Calculated properties

[RPBE//r2SCAN+rVV10] Ge(100)-2×1 with the dangling bond of every dimer atom saturated by one Cl, etch step (*Ge)2(*GeCl)GeCl + H2O(g) → (*Ge)2(*GeCl)Ge(OH) + HCl(g) (H2O replacing Cl), supercell cross-section 1.28 nm² (remark: not checked against measurements): pre-reaction adsorption energy (negative = favorable) = 0.06 eV, overall reaction energy (isolated reactants to isolated products) = 0.48 eV, reaction energy from separated reactants to adsorbed products = 0.98 eV, desorption energy of the gas-phase product = -0.50 eV
[HSE06-D3(BJ)//r2SCAN+rVV10 with a ωB97M-V cluster correction] amorphous SiO₂ surface with a coverage of 4.1 OH/nm², etch step (*O)2SiF2 + HCOOH(g) → (*O)SiF2(OCHO) + *OH (HCOOH breaking the Si-O back bond; once the site has reacted with 1 HF), at the silicon atom that originally has 1.57 and 1.58 Å Si-F bonds and 1.60 and 1.61 Å Si-O bonds, losing the 1.61 Å bond, 1.45 nm² per cell (remark: not checked against measurements; one patch of a glass that a learned potential made; one site of one small amorphous model; the surface is metastable, as it has a lower form): pre-reaction adsorption energy (negative = favorable) = -0.67 eV, relative energy of the product (separated reactants = 0) = 0.13 eV
[RPBE//r2SCAN+rVV10] Si(001)-(2×1) with H on the surrounding sites and one subsurface C atom right under the reaction site, reaction SiH2Cl2(g) → SiH2Cl* + Cl* (dissociative adsorption) at the two atoms of one dimer (bare Si and bare Si), periodic surface cell, 2.36 nm² (remark: not checked against measurements): adsorption energy prior to reaction, negative for binding = 0.15 eV, product energy referenced to the separated reactants = -1.67 eV
[ωB97M-V//r2SCAN+rVV10 with a CCSD(T) cluster correction] β-Si3N4(0001) with 6.0 NH2 and 6.0 NH per nm², reaction N-H* + SiH(NMe2)3 → N-Si(NMe2)3* + H2 (first ligand exchange), 1.50 nm² cell (remark: not checked against measurements): adsorption energy prior to reaction, negative for binding = -0.69 eV, reaction energy ΔE, separated reactants → separated products = -0.81 eV, reaction energy from separated reactants to adsorbed products, before desorption = -0.28 eV
[rev-vdW-DF2//r2SCAN+rVV10] otherwise hydrogen-terminated Ge(001) 2x1 surface, reaction GeH4(g) → GeH3* + H* (dissociative adsorption; GeH3 goes to the Ge atom and H to the Sn atom) at the two atoms of one dimer (bare Ge and bare Sn), periodic surface cell, 2.56 nm² (remark: not checked against measurements): adsorption energy prior to reaction, negative for binding = -0.31 eV, energy of the product at the best site found, relative to the separated reactants = -1.18 eV
[HSE06-D3(BJ)//r2SCAN+rVV10] fluorinated α-Al₂O₃(0001) with 15.3 F/nm², ligand transfer F* + SiCl3(CH3) → Cl* + SiFCl2(CH3), which hands Cl to a top Al atom (originally bonded to 3 O and 3 F), 1.37 nm^2 surface supercell (remark: not checked against measurements): pre-reaction adsorption energy, negative for a bound state = -0.45 eV, reaction energy ΔE = E(separated products) − E(separated reactants), lowest-energy surface structure found = 0.53 eV
[ωB97M-V//r2SCAN+rVV10] hydroxylated monoclinic ZrO2(001), with 7.5 bridging OH per nm², reaction O-H* + AlEt3 → O-AlEt2* + C2H6 (first ligand exchange), 1.07 nm² cell (remark: not checked against measurements): adsorption energy prior to reaction, negative for binding = -1.98 eV, reaction energy ΔE, separated reactants → separated products = -2.45 eV, reaction energy at the most stable site found, from separated reactants to separated products = -3.43 eV, reaction energy from separated reactants to adsorbed products, before desorption = -2.81 eV, E_des of the gaseous product = 0.37 eV
[ωB97M-V//r2SCAN+rVV10] chlorinated (1̄11) surface of monoclinic HfO₂, with 2.3 terminal and 6.9 bridging Cl per nm², etch step *HfCl3 + HCl(g) → *HfCl3-Cl + H (on 1 O) (HCl splitting its H-Cl bond), 1.31 nm^2 surface supercell (remark: not checked against measurements; includes the strain of a crowded layer): pre-reaction adsorption energy, negative for a bound state = -0.28 eV, energy of reaction, separated reactants to product = 1.00 eV